Formula	Symmetry	Method	Result
B3 magnesium sulfide	-	DFT (r2SCAN)	ΔE(VB1–VB2) 0.00 eV
K5AuAs2	P63/mmc	r2SCAN+rVV10	formation energy from the elements -0.6 eV/atom